Calculated properties

Compound; Symmetry; Case; Functional; Remark; Result
SrLaInO4; Pca21; In on La's site; r²SCAN with HSE06 band edges; -; "unpaired electrons (charge +1) 1; unpaired electrons (charge 0) 0.00; unpaired electrons (charge -2) 0.00"
tetragonal ordered Ge0.25Si0.75; P-4m2; In_Ge center; r²SCAN with HSE06 band edges; -; "unpaired electrons (charge 0) 1; unpaired electrons (charge -1) 0.00"
Na2BeSiO4; P21/c; Be on Si's site; r²SCAN with HSE06 band edges; further charges may be stable; "unpaired electrons (charge -1) 1; unpaired electrons (charge -2) 0.00"
quartz-type BAsO4; P3121; interstitial B; r²SCAN with HSE06 band edges; -; "unpaired electrons (charge +3) 0.00; unpaired electrons (charge +1) 0.00; unpaired electrons (charge 0) 1; unpaired electrons (charge -1) 0.00"
ZnWO3F2; Cmcm; F vacancy; r²SCAN with HSE06 band edges; further charges may be stable; "unpaired electrons (charge +1) 0.00; unpaired electrons (charge 0) 1"
SrCa4O5; C2/m; Li on Sr's site; r²SCAN with HSE06 band edges; further charges may be stable; "unpaired electrons (charge 0) 1; unpaired electrons (charge -1) 0.00"
monoclinic ordered Zr0.5Ti0.5O2; P2/c; Al_Zr center; r²SCAN with HSE06 band edges; further charges may be stable; "unpaired electrons (charge +1) 2; unpaired electrons (charge -1) 0.00"
tetragonal ordered MgSn0.5Si0.5As2; I-4; C_As center; r²SCAN+rVV10 with HSE06 band edges; further charges may be stable; "unpaired electrons (charge 0) 1; unpaired electrons (charge -1) 0.00"